Compound	Space group	System	Theory	Result
Cs3BiO3	P213	-	r2SCAN	bulk modulus B0 17 GPa
boron nitride (BN)	R3m	(11-20)-oriented surface	r2SCAN	specific surface energy 2.50 J m-2